First-principles data

PtCoOSe in R3m, (11-20) surface, 6.3 Å film
functional: revPBE
electron affinity: 4.73 eV

InGaNAs in P3m1, (11-20) surface, 5.6 Å film
functional: PBEsol
electron affinity: 4.68 eV